Within r²SCAN+rVV10, the PtTe (0001) surface in R-3m is found to have a γ_surf of 0.32 J/m².
the Cs4BaCl6 (10-11) surface in R-3c was studied in r²SCAN+rVV10, where its γ_surf equals 0.25 J/m².
the Na3GdBr6 (11-3) surface in P2_1/c was studied in r²SCAN+rVV10, where its γ_surf equals 0.29 J/m².
The (210) surface of FeAl in P4/mmm was studied in r2SCAN meta-GGA, where its γ_surf equals 2.06 J/m².
the η-MgZn2 (11-22) surface was studied in r2SCAN meta-GGA, where its γ_surf equals 1.00 J/m².
Within r²SCAN+rVV10, the La2Sn2O7 (110) surface in P2_1/m is found to have a γ_surf of 0.84 J/m².
the Sr8Pd23NbO32 (011) surface in Imm2 was studied in r2SCAN meta-GGA, where its γ_surf equals 1.41 J/m².
the Mn11Pd21 (111) surface in P4/mmm was studied in r2SCAN meta-GGA, where its γ_surf equals 1.52 J/m².
Within r²SCAN+U+rVV10, the CrP2O7 (001) surface in P2_1 is found to have a γ_surf of 0.85 J/m².
Within r2SCAN meta-GGA, the dolomite-type BaSn(BO3)2 (01-12) surface is found to have a γ_surf of 0.83 J/m².
Within r2SCAN meta-GGA, the (-111) surface of Y24Al7WO48 in P1 is found to have a γ_surf of 1.09 J/m².
Within r2SCAN meta-GGA, the Pd3Bi (001) surface in Pmma is found to have a γ_surf of 0.95 J/m².
Within r2SCAN meta-GGA, the NbAl (100) surface in Cmmm is found to have a γ_surf of 2.08 J/m².
The (021) surface of Ba2CdSb2 in Cmc21 was studied in r²SCAN+rVV10 (remark: may be polar), where its γ_surf equals 0.72 J/m².
The (11-21) surface of Pt9Ga3B4 in P-62c was studied in r2SCAN meta-GGA, where its γ_surf equals 1.55 J/m².
The (011) surface of Y3SiN2 in Pmmn was studied in r²SCAN+rVV10, where its γ_surf equals 1.36 J/m².
The (105) surface of SmCo2Si2 in I4/mmm (no spin) was studied in r2SCAN meta-GGA, where its γ_surf equals 1.93 J/m².
Within r2SCAN meta-GGA, a (010)-oriented surface of Ba5(BO3)3(CN) in C222_1 is found to have a γ_surf of 0.75 J/m².
the Lu17Al6CrO36 (-111) surface in P1 was studied in r2SCAN meta-GGA (remark: may be polar), where its γ_surf equals 1.81 J/m².
Within r²SCAN+rVV10, the (100) surface of BaCu2Zn3 in Cmcm is found to have a γ_surf of 1.09 J/m².
Within r2SCAN meta-GGA, the Pd3HgPbSe2 (0001) surface in R-3m is found to have a γ_surf of 0.48 J/m².
Experiment gives SiC (hexagonal, P63mc) a mean surface energy of 3 J/m². Within r2SCAN meta-GGA, the 3C-SiC (331) surface (remark: may be polar) is found to have a γ_surf of 3.73 J/m².
the YOsB4 (211) surface in Pbam was studied in r²SCAN+rVV10, where its γ_surf equals 2.58 J/m².
the HfIrCu (103) surface in Imma was studied in r2SCAN meta-GGA, where its γ_surf equals 2.28 J/m².
Within r²SCAN+rVV10, the Cu3TaTe4 (312) surface in I-42m (remark: may be polar) is found to have a γ_surf of 0.29 J/m².
the orthorhombic PtSi (210) surface was studied in r²SCAN+rVV10, where its γ_surf equals 1.62 J/m².
Within RPBE, the FeCo3Al2 (110) surface in P4/mmm is found to have a γ_surf of 1.98 J/m².
Within r2SCAN meta-GGA, the BiInTe (0001) surface in P-3m1 is found to have a γ_surf of 0.05 J/m².
the TiW7 (310) surface in Im-3m was studied in r2SCAN meta-GGA, where its γ_surf equals 3.87 J/m².
Within r²SCAN+rVV10, the Cu2GeTe2S (100) surface in Imm2 is found to have a γ_surf of 0.49 J/m².
The (111) surface of Fe9Ti7O24 in P1 was studied in r²SCAN+U (remark: may be polar), where its γ_surf equals 0.97 J/m².
Within r²SCAN+rVV10, the SrPd4Bi12 (310) surface in Im-3 is found to have a γ_surf of 0.63 J/m².